Within HSE06, Ge dangling bond back-bonded to two Ge and one O near the HfO$_2$/Ge(001) interface (0.4 Å into the Ge from interface 2, the lower (001) face of Ge against HfO2, total charge 0, reaction: Ge• + H2O → Ge-OH + H) (remark: one path at one site in one model; the start was held apart, and is no minimum; the released atom ends up bonded, not free; may include a change elsewhere in the stack; more than one step, with one saddle converged; the path dips below its start; not checked against measurements) is found to have an E$_a$ (forward) of 0.79 eV. a regular Si-O bond near the interface of HfO2/SiO2 on Si0.75Ge0.25(001) strained to Si (1.7 Å into the amorphous SiO2 from interface 1, the upper (001) face of Si0.75Ge0.25 against SiO2, total charge 0, reaction: among the atoms of Si-O + H2O, a step that breaks Hf-O and O-H and forms O-H and Si-O) was studied in HISS (remark: one path at one site in one model; a more direct path may be much lower; an end point may not be fully relaxed; not checked against measurements), where its E$_a$ (forward) equals 3.18 eV and its backward barrier equals 0.65 eV. A Si dangling bond (backed by three Si, a centre of the Pb family) near the interface of SiO$_2$ on Si$_{0.75}$Ge$_{0.25}$(110) pseudomorphic to Si (0.7 Å into the Si0.75Ge0.25 from interface 2, total charge -1, reaction: Si-H + H in a bond of the channel → bare Si + H2) was studied in HISS (remark: one path at one site in one model; the bonds that change differ from those named; a higher saddle may be missing; a lower spin state wasn't relaxed; the same calculation in HSE06 missed its lab check), where its E$_a$ (forward) equals 1.04 eV and its backward barrier equals 1.23 eV. Within r2SCAN, missing O atom near the interface of a HfSiO$_4$ film on Si(001) (0.9 Å into the amorphous HfSiO4 from interface 1, the upper (001) face of Si against HfSiO4, total charge 0, reaction: Si-Si + H2 → Si-H + H-Si) (remark: one path at one site in one model; not checked against measurements) is found to have an E$_a$ (forward) of 1.42 eV, a backward barrier of 2.01 eV and a reaction energy of -0.58 eV. Within RPBE, an O vacancy near the interface of amorphous Al2O3 on monolayer MoS2 (2.1 Å into the amorphous Al2O3 from interface 1, total charge 0, reaction: the O vacancy + H2 → 2 H on its cations) (remark: one path at one site in one model; may include a change elsewhere in the stack; not checked against measurements) is found to have an E$_a$ (forward) of 0.60 eV, a backward barrier of 1.28 eV and a reaction energy of -0.68 eV. Within r2SCAN+rVV10, missing O atom near the interface of a HfO$_2$ film on Si(001) (6.5 Å into the amorphous HfO2 from interface 1, the upper (001) face of Si against HfO2, total charge 0, reaction: the O vacancy + H2 → 2 H on its cations) (remark: one path at one site in one model; the start was held apart, and is no minimum; the H2 is bound to the site; a doubtful saddle; no saddle lies above both ends; not checked against measurements) is found to have an E$_a$ (forward) of 0.00 eV. Within HSE06, a near-interface Ga dangling bond with three N back-bonds at SiO$_2$/GaN(1$\bar{1}$00) (0.7 Å into the GaN from interface 2, total charge +1, reaction: Ga-H + H on an anion → bare Ga + H2) (remark: one path at one site in one model; the reactants have a lower arrangement; not checked against measurements) is found to have an E$_a$ (forward) of 0.07 eV and a reaction energy of -0.23 eV. a missing O atom near the interface of noncrystalline SiO$_2$ with the β-Ga$_2$O$_3$($\bar{2}$01) surface (6.1 Å into the β-Ga2O3 from interface 1, total charge +2, reaction: H in the O vacancy + H on a nearby anion → the vacancy + H2) was studied in HISS (remark: one path at one site in one model; not checked against measurements), where its E$_a$ (forward) equals 1.25 eV, its backward barrier equals 0.54 eV and its reaction energy equals 0.71 eV. a Ga dangling bond backed by two As atoms and one O atom near the Al$_2$O$_3$ interface with the cation-terminated (001) face of In$_{0.5}$Ga$_{0.5}$As (0.5 Å into the In0.5Ga0.5As from interface 2, the lower cation-terminated (001) face of In0.5Ga0.5As against Al2O3, total charge -1, reaction: Ga-H → bare Ga + H in a nearby bond) was studied in HISS (remark: one path at one site in one model; the bonds that change differ from those named; not checked against measurements), where its E$_a$ (forward) equals 1.53 eV, its backward barrier equals 0.49 eV and its reaction energy equals 1.04 eV. an O dangling bond (backed by three Hf) near the interface of amorphous HfO$_2$ on monolayer WS$_2$ (1.8 Å into the amorphous HfO2 from interface 1, total charge 0, reaction: O-H → bare O + H on a nearby anion) was studied in HSE06+D3(BJ) (remark: one path at one site in one model; not checked against measurements), where its E$_a$ (forward) equals 0.68 eV, its backward barrier equals 1.11 eV and its reaction energy equals -0.43 eV. Within HSE06, a Si dangling bond (backed by two Si and one Ge, a centre of the Pb family) near the interface of SiO2 on Si0.5Ge0.5(001) strained to Si (0.9 Å into the Si0.5Ge0.5 from interface 1, total charge 0, reaction: Si-Cl + H2O → Si-OH + HCl) (remark: one path at one site in one model; not checked against measurements) is found to have an E$_a$ (forward) of 0.65 eV, a backward barrier of 0.19 eV and a reaction energy of 0.45 eV. Within RPBE, a regular Hf-O bond near the interface of amorphous HfO2 on monolayer MoS2 (2.1 Å into the amorphous HfO2 from interface 1, total charge 0, reaction: Hf-O + HF → Hf-F + H-O) (remark: one path at one site in one model; the start was held apart, and is no minimum; a doubtful saddle; no saddle lies above both ends; not checked against measurements) is found to have an E$_a$ (forward) of 0.00 eV.